amorphous Si<sub>3</sub>N<sub>4</sub> surface terminated with 4.3 NH<sub>2</sub> and 4.3 NH groups per nm², band of the Si-N stretch of NH2 bonded to Hf and Si (one mode per cell) at the reacting site after the step N-H* + HfCl4 → N-HfCl3* + HCl, 1.2 nm² cell
functional: r2SCAN+rVV10
remark: not checked against measurements; one small patch, and a learned potential made the glass; the product may have lower forms
absolute IR intensity A per cell (E-field perpendicular to the surface): 6.6 km/mol

H transfer to the surface (Si<sub>3</sub>H<sub>8</sub>* → SiH<sub>3</sub>SiH<sub>2</sub>SiH<sub>2</sub>* + H*) on the Si-terminated TaSi<sub>2</sub>(10-12) slab with a preadsorbed F layer of 15.7 atoms nm⁻², 1.53 nm² cell
functional: rev-vdW-DF2
remark: this method missed its lab check on clean surfaces' barriers; the layer has a lower arrangement that the search missed; the surface itself rearranges; counts from the reactant's rearranged layer; the search may have missed a lower arrangement of the layer; may include a further rebuilding of the surface
transition-state energy relative to the gas-phase reactant: 0.40 eV

amorphous ternary oxide containing gallium and zinc in a mole ratio of 1 to 5, Ga atom (with a share of the trapped electrons; neighbours O at 1.91, 1.94 and 1.95 Å; nearest metal Zn at 2.42 Å; 1.6 Å from the defect) at an O vacancy with one H 2.8 Å away (charge -1; as H on metal; the missing O was bonded to 1 Ga and 2 Zn; the metals nearest to the vacant site are Zn at 1.5 Å, Ga at 1.6 Å, Zn at 1.9 Å, Zn at 3.2 Å and Zn at 3.5 Å)
functional: HSE06 ΔSCF on r2SCAN geometries
remark: not checked against measurements; a learned potential made the glass; metals trap two of the electrons, and in HSE06 such forms are almost never as stable as charge +1; without the cell's charged background, about 0.2 eV higher per unit of positive charge
Ga 2p core-level shift (CLS) from the mean Ga binding energy in the pristine film: -0.35 eV

gas-phase ion-pair formation e⁻ + ZrH(vinyl)3 → Zr(vinyl)3⁺ (rearranged) + H⁻ + e⁻
functional: r2SCAN-D4//ωB97X-D3(BJ)
remark: not checked against measurements
thermochemical threshold E<sub>th</sub>(0 K): 7.76 eV

bare copper (110) facet, etch step CH3F(g) → CH3 (on 2 Cu) + F (on 2 Cu) (CH3F breaking its C-F bond), 1.08 nm² cell
functional: r2SCAN+rVV10
remark: its electronic state is in doubt
zero-point energy correction to the activation barrier, relative to the adsorbed state: -0.14 eV
zero-point correction to the apparent activation barrier, measured from the separated reactants: -0.11 eV

supported Ta_3 cluster on W(110) with a half-monolayer (2×1) adlayer of O in 3-fold hollows, lowest form found, including any reaction with the surface
functional: r2SCAN+rVV10
remark: it reacts with the surface, and a lower structure may well be missing
minimum intra-cluster Ta-Ta bond length: 3.01 Å
shortest interatomic distance to O in the surface: 1.87 Å
Bader charge transfer from the cluster to the support (positive when the cluster loses electrons): 4.83 e
total Hirshfeld spin moment of the cluster: 0.0 Bohr magnetons
binding energy of the cluster to the surface, relative to the free cluster in the same frozen geometry (positive if bound): 20.74 eV

cobalt interstitial in amorphous Ta<sub>2</sub>O<sub>5</sub>, charge 0, mean over cells
functional: r2SCAN+rVV10 on r2SCAN geometries
remark: not checked against measurements; a learned potential made the glass; charge or spin leaves the guest in some cells; an electronic state is unsure
migration energy barrier to a distance of 10 Å, referenced to the lowest site: 0.89 eV

the aqueous oxidation of the Si-H bond of Si(SiH3)2(OH)-H (a cluster model of silicon) by H2O2 with HCl, 3 further explicit waters, etchant at 1 mol/L, its parts already together, multistep oxidation
functional: ωB97M-V/SMD//B3LYP-D4
remark: this method missed its lab check
electronic energy of the product complex relative to the isolated reactants: -491.6 kJ/mol

amorphous HfO2 on amorphous InGaZn4O7, O atom (bonded to 1 N at 1.27 Å and 2 Zn at 2.04 to 2.15 Å; bonded to the added N; 1.2 Å into the amorphous InGaZn4O7 from the interface) at an O vacancy with 2 N in place of 2 O beside it (charge +6; 1.3 Å into the amorphous InGaZn4O7 from the interface) in a stack
functional: DFT-HSE06
remark: one small model of the interface; includes a wider rearrangement of the stack; an unsure alignment; atoms move off their sites; the defect has rebonded away from its first site
ground-state intrinsic atomic orbital (IAO) charge on the oxygen atom: -0.55 e

Ga–P bond oxidation in Ga(OH)<sub>2</sub>(H<sub>2</sub>O)-PH<sub>2</sub> (GaP cluster model) by aqueous H<sub>2</sub>O<sub>2</sub>, no further explicit waters, etchant at 1 mol/L, multistep oxidation
functional: PBE0-D3(BJ)/SMD//B3LYP-D4
remark: this method missed its lab check; includes the metal's uptake of water; the metal may hold too few waters
relative Gibbs energy of the pre-reactive complex (25 °C, separated reactants as zero): 2.6 kJ/mol
Gibbs energy of the first transition state relative to the separated reactants (Ga-O forms, Ga-O breaks and H transfer, 25 °C): 59.6 kJ/mol
ΔG of the first intermediate (bond unbroken, new non-aqua ligand on the metal) vs. separated reactants at 25 °C: 6.6 kJ/mol
G(TS2, 3 H transfers) − G(separated reactants) at 25 °C: 75.1 kJ/mol
relative free energy of the bond-intact second intermediate bearing a new non-aqua ligand on the metal (25 °C, sum of isolated reactants set to zero): 23.5 kJ/mol
ΔG of TS3 relative to separated reactants (P–O formation, Ga–P and O–O scission, H transfer, 25 °C): 82.6 kJ/mol

baddeleyite-type HfO<sub>2</sub>, N-In pair (NO–InHf), charge +1, spin 1/2, on the O site with 3 Hf at a mean 2.08 Å, about C1 symmetry, nucleus: O with 3 Hf at 2.07 to 2.16 Å, 2.59 Å from the atom with the most spin
functional: DFT-HSE06
Fermi contact hyperfine coupling a<sub>iso</sub> of ¹⁷O: -6.60 MHz
A<sub>dip</sub>(¹⁷O) (A∥ = A<sub>iso</sub> + 2A_dip): -5.52 MHz
quadrupolar coupling constant χ of oxygen-17: 0.82 MHz
asymmetry parameter η: 0.89
atomic spin population (Voronoi partitioning): 0.033 electrons
N<sub>s</sub>↑ − N<sub>s</sub>↓ in the atom's PAW sphere: 0.001 electrons

HfC in No. 225, Ga on the Hf site (GaHf)
functional: PBEsol on r2SCAN geometries
remark: not checked against measurements
dissolution energy of Ga with elemental bulk Ga and Hf as reference states: 5.94 eV